First-principles data

With ωB97M-V//ωB97X-D3(BJ), we obtain for gas-phase abstraction from ZrCl4 by CH3 to form ZrCl3 and CH3Cl (remark: this method missed its lab check on transition metals' reaction enthalpies) a reaction enthalpy at 298 K of 115.9 kJ/mol, a Gibbs energy of reaction at 100 °C and 1 bar of 109.4 kJ/mol, a Gibbs energy of reaction at 200 °C and 1 bar of 108.2 kJ/mol, a Gibbs energy of reaction at 300 °C and 1 bar of 107.3 kJ/mol and a Gibbs energy of reaction at 400 °C and 1 bar of 106.6 kJ/mol. Calculations on the gas-phase reaction RhF6 → RhF5 + F with RPBE//PBE0-D3(BJ) (remark: not checked against measurements) yield a reaction enthalpy at 298 K of 248.1 kJ/mol. With CCSD(T)//ωB97X-D3(BJ), we obtain for the bimolecular gas-phase exchange TaF5 + BCl3 → TaClF4 + BCl2F (remark: not checked against measurements) a reaction enthalpy at 298 K of -28.6 kJ/mol. With optB88-vdW//PBE0-D3(BJ), we obtain for the gas-phase reaction CH2CHNH2 → CH2CH + NH2 (remark: not checked against measurements) a reaction enthalpy at 298 K of 422.9 kJ/mol. With PW6B95-D3(BJ)//ωB97X-D3(BJ), we obtain for the gas-phase oxidative addition Rh(EtCp) + H2 → RhH2(EtCp) (remark: the same calculation in ωB97M-V missed its lab check on transition metals' reaction enthalpies) a reaction enthalpy at 298 K of -111.0 kJ/mol. Calculations on the gas-phase reaction cyclo[C(CHCH2)CHCHCHCHCH] → cyclo[C(CHCH)CHCHCHCHCH] + H with RPBE//PBE0-D3(BJ) (remark: not checked against measurements) yield a reaction enthalpy at 298 K of 435.2 kJ/mol. Calculations on the gas-phase reaction Zn(NEt2)2 + NH3 → Zn(NH2)(NEt2) + HNEt2 with ωB97M-V//PBE0-D3(BJ) (remark: not checked against measurements) yield a reaction enthalpy at 298 K of 3.1 kJ/mol, a Gibbs energy of reaction at 298 K and 1 bar of -10 kJ/mol, a Gibbs energy of reaction at 500 K and 1 bar of -21 kJ/mol and a Gibbs energy of reaction at 700 K and 1 bar of -33 kJ/mol. Calculations on the gas-phase reaction Ga(OMe)3 + HF → GaF(OMe)2 + MeOH with CCSD(T)//PBE0-D3(BJ) (remark: not checked against measurements) yield a reaction enthalpy at 298 K of -21.2 kJ/mol.